{"compound": "tetragonal CsAuI3 perovskite", "space_group": "I4/mmm", "method": "DFT-HSE06", "calculated band gap Eg [eV]": 0.77, "measured": "band gap 1.31 eV (mixed-valence double perovskite, direct)"}
{"compound": "NiAs-type NiBi", "method": "DFT-PBEsol", "net spin moment [μ_B/atom]": 0.00}
{"compound": "intermetallic KPtTl2", "space_group": "R-3m", "method": "r2SCAN+rVV10", "net spin moment [μ_B/atom]": 0.00}
{"compound": "vanadium chromium phosphide (VCrP)", "space_group": "P4/nmm", "method": "DFT-PBE", "net spin moment [μ_B/atom]": 0.00}